Simulation summary

With r²SCAN+rVV10, we obtain for the band of the O-H stretch of weakly hydrogen-bonded OH bonded to Si (one mode per cell) at the reacting site before the step O-HfCl3* + iPrOH → O-HfCl2(OiPr)* + HCl (earlier: HfCl4 binds at O-H and loses Cl as HCl) on SiO2(101) (α-cristobalite, 4.9 single silanols/nm²) (cell area 1.6 nm²) an avg. bond length (stretching bonds) of 0.963 Å, a longitudinal Cartesian force constant between the bonded atoms of 49.5 eV/Å² and a hydrogen-bonding distance r(H···O) of 2.48 Å.